Relaxed structures from a DFT study of acetylacetone (enol) adsorbed on α-cristobalite SiO2(101) with 4.9 OCH3 per nm²

They can include metastable forms and reference structures, such as a clean host or a free molecule. Learned potentials proposed many of the starting structures, and made any amorphous part.

A slab (C13H40O66Si32), relaxed in r2SCAN+rVV10 with the first 40 atoms held:
151
Lattice="12.8567 0 0 -2.0524 12.6918 0 0 0 31" pbc="T T F"
H 7.08 2.814 5
H 3.353 5.987 5
H -0.375 9.16 5
H 8.755 12.333 5
H 1.73 0.184 5.474
H 10.859 3.357 5.474
H 7.132 6.53 5.474
H 3.405 9.703 5.474
O 5.86 1.102 6.332
O 2.133 4.275 6.332
O 11.262 7.448 6.332
O 7.535 10.621 6.332
Si 6.589 2.542 6.355
Si 2.862 5.715 6.355
Si -0.866 8.888 6.355
Si 8.264 12.061 6.355
Si 2.254 0.294 6.843
O 9.267 0.518 6.773
Si 11.383 3.467 6.843
O 5.539 3.691 6.773
Si 7.656 6.64 6.843
O 1.812 6.864 6.773
Si 3.929 9.813 6.843
O 10.941 10.037 6.773
O 0 2.816 6.898
O 9.129 5.989 6.898
O 5.402 9.162 6.898
O 1.675 12.335 6.898
Si 5.232 0.017 7.345
O 2.383 1.84 7.29
Si 1.505 3.19 7.345
O 11.512 5.013 7.29
Si 10.634 6.363 7.345
O 7.785 8.186 7.29
Si 6.907 9.536 7.345
O 4.058 11.358 7.29
O 7.806 2.577 7.414
O 4.078 5.75 7.414
O 0.351 8.923 7.414
O 9.48 12.096 7.414
Si 9.104 1.718 7.845
Si 5.377 4.892 7.845
Si 1.648 8.064 7.842
Si 10.777 11.239 7.839
O 10.407 2.674 7.865
O 6.68 5.847 7.864
O 2.952 9.019 7.867
O -0.774 12.191 7.866
O 5.266 0.648 8.833
O 1.541 3.826 8.831
O 10.665 6.998 8.831
O 6.945 10.158 8.839
O 8.911 1.115 9.329
O 5.183 4.298 9.332
O 1.443 7.457 9.323
O 10.56 10.637 9.318
Si 4.725 0.382 10.329
O 0.224 2.127 10.3
Si 0.983 3.553 10.319
O 9.346 5.3 10.305
Si 10.107 6.724 10.319
O 5.655 8.445 10.325
Si 6.394 9.881 10.332
O 1.929 11.639 10.334
O -0.049 4.716 10.74
O 9.085 7.897 10.743
Si 9.533 1.272 10.813
O 3.687 1.54 10.75
Si 5.797 4.458 10.819
Si 2.054 7.618 10.808
O -0.196 10.12 10.841
Si -1.66 10.797 10.79
O 5.358 11.045 10.751
O 11.005 0.613 10.89
O 7.266 3.794 10.905
O 3.525 6.962 10.898
O 9.664 2.829 11.227
O 5.932 6.013 11.239
O 2.192 9.173 11.223
O -1.501 12.349 11.208
Si 12.519 1.004 11.311
Si 8.782 4.18 11.322
Si 5.033 7.352 11.34
Si 1.303 10.521 11.303
O 5.946 0.419 11.384
O 2.196 3.586 11.385
O 11.323 6.759 11.38
O 7.601 9.925 11.41
O 8.559 0.497 11.841
Si 3.498 2.741 11.824
O 4.812 3.687 11.838
Si -0.239 5.907 11.821
O 1.076 6.857 11.843
Si 8.915 9.088 11.828
O 10.224 10.044 11.833
Si 5.186 12.25 11.822
O -0.244 1.601 12.813
O 8.876 4.792 12.817
O 1.321 11.117 12.81
O 5.093 7.923 12.851
O 3.227 2.21 13.324
O -0.515 5.374 13.319
O 8.706 8.551 13.339
O 4.907 11.714 13.32
H 3.672 9.261 13.546
H 3.172 7.551 13.576
H 0.67 3.718 13.749
H 9.859 6.854 13.687
C 4.011 8.238 13.72
H 4.256 0.468 13.804
H 6.302 5.404 13.803
H 6.167 10.112 13.769
H 1.071 0.471 13.949
H 5.207 1.963 13.947
H 10.709 8.402 13.914
H 1.046 9.364 13.912
C 0.738 10.415 13.902
H -0.354 10.462 13.852
C 0.032 0.808 13.963
H 8.46 3.147 14.036
H 10.164 3.672 13.994
C 9.126 4.013 13.985
C 9.757 7.879 14.043
H 10.171 12.632 14.018
C 4.217 1.52 14.091
C 0.476 4.726 14.118
H 1.412 5.294 14.117
C 5.898 11.103 14.144
H 6.799 11.721 14.195
H 4.709 5.064 14.508
C 5.785 5.088 14.705
H 7.058 7.524 14.716
H 4.373 8.143 14.745
H -0.129 1.432 14.843
H 1.073 10.889 14.825
H 8.945 4.65 14.851
H 6.077 4.07 14.97
H 3.941 1.608 15.142
H 0.095 4.676 15.137
H 9.493 7.869 15.1
H 5.478 11.004 15.145
C 6.732 7.204 15.696
H 7.869 9.583 15.656
C 6.072 6.004 15.838
C 7.65 9.344 16.695
C 6.935 8.029 16.84
O 5.638 5.602 17.011
H 7.046 10.133 17.146
H 8.583 9.302 17.262
H 5.912 6.363 17.656
O 6.535 7.684 17.979

A slab (C13H40O66Si32), relaxed in r2SCAN+rVV10 with the first 40 atoms held:
151
Lattice="12.8567 0 0 -2.0524 12.6918 0 0 0 31" pbc="T T F"
H 7.08 2.814 5
H 3.353 5.987 5
H -0.375 9.16 5
H 8.755 12.333 5
H 1.73 0.184 5.474
H 10.859 3.357 5.474
H 7.132 6.53 5.474
H 3.405 9.703 5.474
O 5.86 1.102 6.332
O 2.133 4.275 6.332
O 11.262 7.448 6.332
O 7.535 10.621 6.332
Si 6.589 2.542 6.355
Si 2.862 5.715 6.355
Si -0.866 8.888 6.355
Si 8.264 12.061 6.355
Si 2.254 0.294 6.843
O 9.267 0.518 6.773
Si 11.383 3.467 6.843
O 5.539 3.691 6.773
Si 7.656 6.64 6.843
O 1.812 6.864 6.773
Si 3.929 9.813 6.843
O 10.941 10.037 6.773
O 0 2.816 6.898
O 9.129 5.989 6.898
O 5.402 9.162 6.898
O 1.675 12.335 6.898
Si 5.232 0.017 7.345
O 2.383 1.84 7.29
Si 1.505 3.19 7.345
O 11.512 5.013 7.29
Si 10.634 6.363 7.345
O 7.785 8.186 7.29
Si 6.907 9.536 7.345
O 4.058 11.358 7.29
O 7.806 2.577 7.414
O 4.078 5.75 7.414
O 0.351 8.923 7.414
O 9.48 12.096 7.414
Si 9.105 1.719 7.847
Si 5.374 4.892 7.84
Si 1.649 8.065 7.841
Si 10.778 11.236 7.845
O 10.407 2.676 7.865
O 6.681 5.844 7.867
O 2.953 9.019 7.865
O -0.776 12.193 7.865
O 5.268 0.653 8.83
O 1.533 3.822 8.832
O 10.672 6.983 8.841
O 6.934 10.177 8.828
O 8.921 1.131 9.338
O 5.151 4.297 9.321
O 1.447 7.459 9.32
O 10.585 10.627 9.327
Si 4.703 0.379 10.316
O 0.218 2.134 10.327
Si 0.982 3.557 10.325
Si 10.135 6.718 10.34
O 5.649 8.457 10.3
Si 6.385 9.895 10.318
O 1.883 11.65 10.293
O 9.415 5.272 10.353
O 3.675 1.546 10.736
O -0.037 4.732 10.749
Si 9.521 1.277 10.833
O 7.258 3.777 10.829
Si 5.788 4.442 10.795
Si 2.086 7.625 10.794
O 9.091 7.874 10.754
Si -1.651 10.784 10.812
O 5.339 11.041 10.752
O 10.996 0.632 10.93
O 3.551 6.951 10.854
O -0.182 10.122 10.897
O 5.939 5.991 11.238
O 2.234 9.183 11.194
O -1.513 12.343 11.212
Si 12.519 1.003 11.336
O 9.632 2.825 11.287
Si 8.747 4.177 11.326
Si 5.056 7.344 11.304
Si 1.334 10.521 11.305
O 5.915 0.408 11.383
O 2.207 3.597 11.378
O 11.346 6.773 11.412
O 7.611 9.941 11.367
O 8.533 0.488 11.835
Si 3.499 2.74 11.816
O 4.823 3.675 11.837
Si -0.202 5.927 11.831
O 1.111 6.876 11.836
Si 8.899 9.083 11.817
O 10.223 10.021 11.842
Si 5.158 12.246 11.823
O -0.221 1.578 12.845
O 8.705 4.812 12.817
O 5.101 7.965 12.798
O 1.439 11.123 12.805
O 3.224 2.209 13.315
O -0.417 5.386 13.341
O 8.592 8.559 13.314
O 4.886 11.726 13.328
H 6.79 4.575 13.594
H 4.42 0.558 13.738
H 0.744 3.691 13.681
C 7.827 4.318 13.825
H 9.674 6.843 13.776
H 5.88 9.963 13.787
H 1.247 0.534 13.876
H 7.91 3.232 13.927
H 1.592 5.243 13.898
H 4.713 6.252 13.931
H 2.642 9.811 13.876
H 6.868 11.433 13.922
C 0.192 0.798 13.967
H 10.206 1.714 13.972
C 0.644 4.717 14.036
C 5.259 7.199 13.985
C 1.681 10.324 13.96
C 4.215 1.561 14.114
H 5.146 2.137 14.124
C 9.535 7.868 14.128
H 10.502 8.38 14.135
H 0.885 9.587 14.103
C 5.871 11.013 14.08
H 10.399 12.578 14.055
H 6.319 6.996 14.157
H 10.784 3.95 14.696
H 8.736 1.216 14.843
H 8.111 4.778 14.771
H 4.867 7.783 14.818
H 1.707 10.99 14.822
H 0.045 1.405 14.861
C 9.813 1.382 14.932
H 3.827 1.498 15.131
H 0.391 4.705 15.095
H 9.138 7.851 15.143
H 5.612 11.104 15.135
H 10.253 0.422 15.205
H 11.434 6.169 15.474
C 10.578 3.666 15.72
C 10.072 2.369 16.032
C 11.261 5.963 16.529
C 10.771 4.575 16.736
H 10.533 6.669 16.934
H -0.671 6.112 17.091
O 9.821 2.031 17.215
H 10.185 3.279 17.936
O 10.519 4.258 17.986

A slab (C13H40O66Si32), relaxed in r2SCAN+rVV10 with the first 40 atoms held:
151
Lattice="12.8567 0 0 -2.0524 12.6918 0 0 0 31" pbc="T T F"
H 7.08 2.814 5
H 3.353 5.987 5
H -0.375 9.16 5
H 8.755 12.333 5
H 1.73 0.184 5.474
H 10.859 3.357 5.474
H 7.132 6.53 5.474
H 3.405 9.703 5.474
O 5.86 1.102 6.332
O 2.133 4.275 6.332
O 11.262 7.448 6.332
O 7.535 10.621 6.332
Si 6.589 2.542 6.355
Si 2.862 5.715 6.355
Si -0.866 8.888 6.355
Si 8.264 12.061 6.355
Si 2.254 0.294 6.843
O 9.267 0.518 6.773
Si 11.383 3.467 6.843
O 5.539 3.691 6.773
Si 7.656 6.64 6.843
O 1.812 6.864 6.773
Si 3.929 9.813 6.843
O 10.941 10.037 6.773
O 0 2.816 6.898
O 9.129 5.989 6.898
O 5.402 9.162 6.898
O 1.675 12.335 6.898
Si 5.232 0.017 7.345
O 2.383 1.84 7.29
Si 1.505 3.19 7.345
O 11.512 5.013 7.29
Si 10.634 6.363 7.345
O 7.785 8.186 7.29
Si 6.907 9.536 7.345
O 4.058 11.358 7.29
O 7.806 2.577 7.414
O 4.078 5.75 7.414
O 0.351 8.923 7.414
O 9.48 12.096 7.414
Si 9.104 1.718 7.846
Si 5.377 4.892 7.845
Si 1.648 8.064 7.842
Si 10.777 11.239 7.839
O 10.407 2.674 7.865
O 6.68 5.847 7.864
O 2.952 9.019 7.867
O -0.774 12.191 7.866
O 5.266 0.649 8.833
O 1.541 3.826 8.831
O 10.665 6.998 8.831
O 6.944 10.156 8.84
O 8.911 1.117 9.33
O 5.183 4.299 9.332
O 1.442 7.456 9.322
O 10.56 10.637 9.318
Si 4.723 0.384 10.328
O 0.22 2.13 10.301
Si 0.982 3.555 10.319
O 9.344 5.302 10.305
Si 10.106 6.726 10.319
O 5.65 8.447 10.328
Si 6.392 9.882 10.333
O 1.926 11.642 10.33
O 3.686 1.543 10.748
O -0.049 4.72 10.739
O 9.085 7.899 10.741
O 5.358 11.048 10.75
Si 9.532 1.275 10.815
Si 5.795 4.46 10.82
Si 2.052 7.619 10.806
O -0.197 10.121 10.844
Si -1.662 10.798 10.791
O 11.003 0.616 10.894
O 7.263 3.795 10.906
O 3.522 6.962 10.899
O 9.661 2.831 11.229
O 5.931 6.014 11.24
O 2.191 9.176 11.217
O -1.502 12.351 11.206
Si 12.518 1.006 11.312
Si 8.779 4.183 11.322
Si 5.029 7.352 11.343
Si 1.302 10.523 11.301
O 5.943 0.419 11.385
O 2.194 3.587 11.385
O 11.321 6.76 11.382
O 7.598 9.924 11.412
O 8.556 0.5 11.842
Si 3.496 2.742 11.823
O 4.81 3.688 11.839
Si -0.24 5.91 11.822
O 1.074 6.862 11.843
Si 8.914 9.089 11.828
O 10.222 10.048 11.834
Si 5.184 12.252 11.822
O -0.242 1.602 12.815
O 8.873 4.798 12.817
O 1.324 11.119 12.808
O 5.087 7.917 12.856
O 3.225 2.21 13.323
O -0.514 5.375 13.319
O 8.708 8.549 13.338
O 4.905 11.714 13.319
H 3.674 9.282 13.518
H 3.157 7.577 13.574
H 0.679 3.723 13.748
H 9.872 6.859 13.691
C 4.002 8.258 13.712
H 4.261 0.473 13.804
H 6.32 5.394 13.825
H 6.165 10.113 13.768
H 1.088 0.472 13.935
H 10.712 8.414 13.914
H 1.049 9.365 13.909
C 0.746 10.417 13.903
H -0.347 10.47 13.86
C 0.049 0.81 13.963
H 5.203 1.973 13.953
H 8.419 3.163 14.036
H 10.132 3.658 14.005
C 9.101 4.017 13.988
C 9.763 7.885 14.044
H 10.188 12.635 14.027
C 4.215 1.524 14.093
C 0.48 4.731 14.118
H 1.413 5.303 14.118
C 5.895 11.103 14.145
H 6.795 11.723 14.199
H 4.685 5.106 14.452
C 5.749 5.114 14.707
H 7.098 7.51 14.73
H 4.356 8.178 14.74
H -0.099 1.435 14.843
H 1.089 10.889 14.823
H 8.925 4.659 14.852
H 6.004 4.098 15.015
H 3.934 1.609 15.143
H 0.099 4.677 15.137
H 9.5 7.876 15.101
H 5.473 11.002 15.144
C 6.704 7.228 15.696
H 7.871 9.595 15.654
C 5.994 6.056 15.828
C 7.631 9.365 16.692
C 6.857 8.083 16.825
O 5.467 5.708 16.98
H 7.064 10.18 17.143
H 8.56 9.275 17.262
H 5.723 6.481 17.619
O 6.366 7.791 17.944

A slab (C13H40O66Si32), relaxed in r2SCAN+rVV10 with the first 40 atoms held:
151
Lattice="12.8567 0 0 -2.0524 12.6918 0 0 0 31" pbc="T T F"
H 7.08 2.814 5
H 3.353 5.987 5
H -0.375 9.16 5
H 8.755 12.333 5
H 1.73 0.184 5.474
H 10.859 3.357 5.474
H 7.132 6.53 5.474
H 3.405 9.703 5.474
O 5.86 1.102 6.332
O 2.133 4.275 6.332
O 11.262 7.448 6.332
O 7.535 10.621 6.332
Si 6.589 2.542 6.355
Si 2.862 5.715 6.355
Si -0.866 8.888 6.355
Si 8.264 12.061 6.355
Si 2.254 0.294 6.843
O 9.267 0.518 6.773
Si 11.383 3.467 6.843
O 5.539 3.691 6.773
Si 7.656 6.64 6.843
O 1.812 6.864 6.773
Si 3.929 9.813 6.843
O 10.941 10.037 6.773
O 0 2.816 6.898
O 9.129 5.989 6.898
O 5.402 9.162 6.898
O 1.675 12.335 6.898
Si 5.232 0.017 7.345
O 2.383 1.84 7.29
Si 1.505 3.19 7.345
O 11.512 5.013 7.29
Si 10.634 6.363 7.345
O 7.785 8.186 7.29
Si 6.907 9.536 7.345
O 4.058 11.358 7.29
O 7.806 2.577 7.414
O 4.078 5.75 7.414
O 0.351 8.923 7.414
O 9.48 12.096 7.414
Si 9.101 1.719 7.842
Si 5.376 4.888 7.84
Si 10.778 11.238 7.839
O 10.408 2.671 7.867
O 6.678 5.846 7.865
Si 1.652 8.065 7.852
O 2.954 9.021 7.863
O -0.776 12.193 7.867
O 5.269 0.664 8.826
O 1.541 3.815 8.836
O 10.664 7.005 8.829
O 6.933 10.161 8.836
O 8.884 1.123 9.325
O 5.174 4.246 9.305
O 10.568 10.628 9.316
O 1.487 7.49 9.353
Si 4.727 0.385 10.32
Si 1.003 3.573 10.336
O 9.355 5.311 10.306
Si 10.108 6.741 10.32
Si 6.386 9.915 10.334
O 1.956 11.63 10.3
O 0.24 2.151 10.369
O 5.617 8.497 10.365
O -0.017 4.752 10.742
O 9.078 7.905 10.748
O 5.369 11.095 10.745
O 10.985 0.601 10.84
Si 9.52 1.281 10.799
O 3.679 1.536 10.752
Si 5.817 4.424 10.774
Si -1.662 10.804 10.791
O 7.287 3.759 10.854
Si 2.083 7.663 10.853
O -0.189 10.154 10.871
O 3.55 7.005 10.978
O 5.965 5.99 11.119
O 9.689 2.836 11.214
O -1.523 12.362 11.195
Si 12.48 1.004 11.309
Si 8.787 4.176 11.299
Si 5.092 7.329 11.35
O 2.203 9.218 11.276
Si 1.309 10.563 11.327
O 5.943 0.45 11.382
O 2.226 3.605 11.392
O 11.327 6.786 11.378
O 7.613 9.964 11.385
Si 3.522 2.744 11.821
O 4.845 3.682 11.829
Si -0.23 5.942 11.821
Si 8.906 9.109 11.822
O 10.229 10.047 11.837
Si 5.18 12.282 11.832
O 8.553 0.535 11.854
O 1.081 6.893 11.862
O 12.484 1.551 12.836
O 8.842 4.786 12.798
O 1.335 11.212 12.806
O 5.28 7.785 12.891
O 3.264 2.22 13.329
O -0.526 5.388 13.309
O 8.643 8.593 13.326
O 4.889 11.747 13.323
H 6.959 6.709 13.505
H -0.553 10.731 13.555
H -0.114 12.458 13.587
H 4.509 0.593 13.731
H 9.775 6.896 13.744
H 5.994 10.018 13.693
C 0.265 11.441 13.71
H 10.774 0.874 13.809
H 0.302 3.558 13.83
H 1.455 4.901 13.767
C 11.864 0.818 13.889
H 8.318 3.118 13.945
C 5.963 6.974 13.858
H 3.348 9.33 13.857
H 10.112 12.457 13.874
C 8.982 3.988 13.969
C 0.433 4.621 14.038
C 4.28 1.59 14.112
H 5.197 2.187 14.113
H 10.016 3.65 14.07
H 5.392 6.065 14.061
C 9.614 7.91 14.117
H 10.568 8.445 14.115
C 5.835 11.014 14.109
H 6.792 11.541 14.154
H 1.76 8.946 14.51
H 0.644 11.318 14.725
H 12.176 1.261 14.835
H 8.721 4.607 14.828
H 6.046 7.559 14.773
C 2.767 9.264 14.781
H 2.337 6.576 14.909
H 3.907 1.509 15.133
H 0.282 4.816 15.101
H 9.234 7.866 15.138
H 5.425 10.914 15.114
H 2.754 10.257 15.229
H 2.879 4.234 15.505
C 3.097 6.902 15.603
C 3.436 8.287 15.691
H 4.55 4.029 16.07
C 3.592 4.512 16.277
C 3.794 5.983 16.348
O 4.324 8.69 16.484
H 4.755 7.395 17.089
H 3.25 4.139 17.245
O 4.738 6.365 17.182

A slab (C13H40O66Si32), relaxed in r2SCAN+rVV10 with the first 40 atoms held:
151
Lattice="12.8567 0 0 -2.0524 12.6918 0 0 0 31" pbc="T T F"
H 7.08 2.814 5
H 3.353 5.987 5
H -0.375 9.16 5
H 8.755 12.333 5
H 1.73 0.184 5.474
H 10.859 3.357 5.474
H 7.132 6.53 5.474
H 3.405 9.703 5.474
O 5.86 1.102 6.332
O 2.133 4.275 6.332
O 11.262 7.448 6.332
O 7.535 10.621 6.332
Si 6.589 2.542 6.355
Si 2.862 5.715 6.355
Si -0.866 8.888 6.355
Si 8.264 12.061 6.355
Si 2.254 0.294 6.843
O 9.267 0.518 6.773
Si 11.383 3.467 6.843
O 5.539 3.691 6.773
Si 7.656 6.64 6.843
O 1.812 6.864 6.773
Si 3.929 9.813 6.843
O 10.941 10.037 6.773
O 0 2.816 6.898
O 9.129 5.989 6.898
O 5.402 9.162 6.898
O 1.675 12.335 6.898
Si 5.232 0.017 7.345
O 2.383 1.84 7.29
Si 1.505 3.19 7.345
O 11.512 5.013 7.29
Si 10.634 6.363 7.345
O 7.785 8.186 7.29
Si 6.907 9.536 7.345
O 4.058 11.358 7.29
O 7.806 2.577 7.414
O 4.078 5.75 7.414
O 0.351 8.923 7.414
O 9.48 12.096 7.414
Si 9.106 1.718 7.848
Si 5.375 4.893 7.842
Si 1.647 8.066 7.838
Si 10.779 11.236 7.839
O 10.406 2.677 7.865
O 6.681 5.845 7.867
O 2.955 9.017 7.866
O -0.777 12.193 7.865
O 5.267 0.666 8.824
O 1.551 3.82 8.83
O 10.654 6.978 8.845
O 6.944 10.155 8.841
O 8.935 1.117 9.337
O 5.159 4.303 9.328
O 1.421 7.47 9.316
O 10.585 10.601 9.307
Si 4.715 0.368 10.311
O 0.205 2.148 10.312
Si 0.991 3.557 10.32
Si 6.423 9.874 10.344
O 1.928 11.622 10.268
O 9.429 5.283 10.408
Si 10.149 6.728 10.359
O 5.709 8.425 10.352
O -0.028 4.742 10.712
Si 9.544 1.26 10.83
O 3.668 1.509 10.755
O 7.266 3.788 10.84
Si 5.785 4.431 10.809
O 3.543 6.935 10.784
Si 2.078 7.617 10.781
O 9.101 7.877 10.795
O -0.152 10.109 10.844
Si -1.614 10.787 10.77
O 5.368 11.013 10.778
O 11.021 0.617 10.931
O -1.456 12.353 11.116
O 2.248 9.166 11.21
Si 12.553 0.988 11.309
O 9.647 2.812 11.27
Si 8.761 4.158 11.342
O 5.908 5.973 11.289
Si 5.021 7.329 11.308
Si 1.354 10.511 11.288
O 5.943 0.405 11.36
O 2.207 3.581 11.382
O 11.381 6.804 11.404
O 7.644 9.928 11.403
O 8.558 0.473 11.837
Si 3.491 2.715 11.826
O 4.829 3.633 11.834
Si -0.184 5.913 11.809
O 1.123 6.859 11.83
Si 8.969 9.107 11.844
O 10.263 10.069 11.83
Si 5.176 12.241 11.819
O -0.132 1.506 12.831
O 4.966 7.957 12.8
O 1.417 11.144 12.774
O 8.717 4.734 12.862
O -0.392 5.211 13.247
H 7.604 6.984 13.188
O 3.216 2.193 13.328
O 4.874 11.746 13.329
O 8.89 8.621 13.382
H 1.181 0.107 13.64
H 6.799 4.39 13.598
H 4.399 0.528 13.733
H 3.234 7.192 13.695
C 7.844 4.174 13.838
H 5.886 9.987 13.751
C 0.291 0.679 13.913
H 7.972 3.089 13.913
C 4.307 7.294 13.88
C 7.986 7.677 13.94
H 4.737 6.301 14.048
H 1.197 9.419 13.95
C 1.692 10.391 13.957
C 4.2 1.53 14.118
H 5.136 2.097 14.136
H 11.454 2.996 14.142
H 2.77 10.245 14.056
C 5.821 11.018 14.106
H 6.812 11.479 14.059
H 10.771 5.845 14.229
H 10.296 12.685 14.209
C 11.843 5.694 14.415
H 7.148 8.197 14.408
H 0.534 1.333 14.749
H 8.525 7.105 14.698
H 10.884 8.412 14.658
H 1.012 3.783 14.78
H 8.082 4.624 14.802
O 0.793 7.217 14.782
H 4.449 7.898 14.777
H 1.33 10.969 14.808
C -0.397 7.015 14.899
H 3.811 1.458 15.134
C 11.154 3.388 15.114
H 10.102 3.666 15.079
H 5.476 11.024 15.14
C 11.995 4.595 15.496
C 11.511 8.021 15.469
C 0.597 4.207 15.695
H 11.282 2.595 15.857
H -0.798 8.835 15.938
H 1.197 5.069 15.983
H 10.842 7.54 16.185
H 0.659 3.452 16.484
O 11.468 5.21 16.687
H 11.513 4.553 17.388

A slab (C8H32O64Si32), relaxed in r2SCAN+rVV10 with the first 40 atoms held:
136
Lattice="12.8567 0 0 -2.0524 12.6918 0 0 0 27" pbc="T T F"
H 7.08 2.814 5
H 3.353 5.987 5
H -0.375 9.16 5
H 8.755 12.333 5
H 1.73 0.184 5.474
H 10.859 3.357 5.474
H 7.132 6.53 5.474
H 3.405 9.703 5.474
O 5.86 1.102 6.332
O 2.133 4.275 6.332
O 11.262 7.448 6.332
O 7.535 10.621 6.332
Si 6.589 2.542 6.355
Si 2.862 5.715 6.355
Si -0.866 8.888 6.355
Si 8.264 12.061 6.355
Si 2.254 0.294 6.843
O 9.267 0.518 6.773
Si 11.383 3.467 6.843
O 5.539 3.691 6.773
Si 7.656 6.64 6.843
O 1.812 6.864 6.773
Si 3.929 9.813 6.843
O 10.941 10.037 6.773
O 0 2.816 6.898
O 9.129 5.989 6.898
O 5.402 9.162 6.898
O 1.675 12.335 6.898
Si 5.232 0.017 7.345
O 2.383 1.84 7.29
Si 1.505 3.19 7.345
O 11.512 5.013 7.29
Si 10.634 6.363 7.345
O 7.785 8.186 7.29
Si 6.907 9.536 7.345
O 4.058 11.358 7.29
O 7.806 2.577 7.414
O 4.078 5.75 7.414
O 0.351 8.923 7.414
O 9.48 12.096 7.414
Si 9.104 1.718 7.844
Si 5.377 4.891 7.844
Si 1.65 8.064 7.844
Si 10.779 11.237 7.844
O 10.407 2.674 7.865
O 6.679 5.848 7.865
O 2.952 9.02 7.865
O -0.775 12.194 7.865
O 5.259 0.654 8.83
O 1.533 3.827 8.83
O 10.661 6.999 8.831
O 6.934 10.173 8.831
O 8.908 1.115 9.327
O 5.183 4.288 9.327
O 1.456 7.461 9.327
O 10.588 10.636 9.329
Si 4.689 0.406 10.319
O 0.188 2.161 10.319
Si 0.963 3.58 10.319
O 9.317 5.333 10.32
Si 10.092 6.752 10.319
O 5.59 8.506 10.318
Si 6.364 9.925 10.319
O 1.863 11.68 10.319
O 3.67 1.587 10.724
O -0.057 4.761 10.724
O 9.072 7.933 10.724
O 5.344 11.105 10.725
Si 9.517 1.291 10.813
Si 5.791 4.465 10.814
Si 2.064 7.638 10.814
Si -1.663 10.813 10.817
O 10.983 0.622 10.915
O 7.256 3.796 10.918
O 3.53 6.969 10.92
O -0.197 10.146 10.925
O 9.666 2.853 11.2
O 5.94 6.027 11.201
O 2.213 9.2 11.199
O -1.517 12.374 11.205
Si 12.498 1.024 11.322
Si 8.773 4.194 11.323
Si 5.047 7.367 11.323
Si 1.321 10.541 11.325
O 5.902 0.444 11.386
O 2.174 3.617 11.387
O 11.304 6.789 11.388
O 7.576 9.962 11.387
O 8.52 0.549 11.844
Si 3.48 2.772 11.814
O 4.793 3.723 11.844
Si -0.247 5.945 11.814
O 1.066 6.896 11.844
Si 8.882 9.118 11.814
O 10.194 10.069 11.844
Si 5.154 12.291 11.814
O -0.256 1.613 12.827
O 8.881 4.777 12.83
O 5.157 7.953 12.829
O 1.439 11.125 12.832
O 3.204 2.223 13.308
O -0.522 5.395 13.308
O 8.605 8.569 13.307
O 4.877 11.742 13.308
H 4.391 0.563 13.718
H 0.653 3.729 13.726
H 9.778 6.901 13.723
H 6.057 10.078 13.717
H 6.402 6.633 13.843
H 2.685 9.79 13.825
H 0.955 0.301 13.889
H 10.132 3.477 13.861
C -0.012 0.803 13.972
C 9.162 3.968 13.968
C 5.448 7.151 13.97
C 1.745 10.328 13.97
H 12.057 0.053 14.1
C 4.197 1.568 14.096
H 5.132 2.137 14.099
H 8.385 3.212 14.115
C 0.471 4.74 14.096
H 1.411 5.3 14.086
H 4.656 6.417 14.146
C 9.597 7.91 14.095
H 10.537 8.469 14.088
C 5.866 11.083 14.096
H 6.803 11.649 14.101
H 0.944 9.611 14.174
H 0 1.457 14.844
H 9.189 4.623 14.84
H 5.516 7.816 14.831
H 1.849 10.998 14.824
H 3.818 1.506 15.117
H 0.098 4.691 15.119
H 9.222 7.859 15.118
H 5.485 11.02 15.116
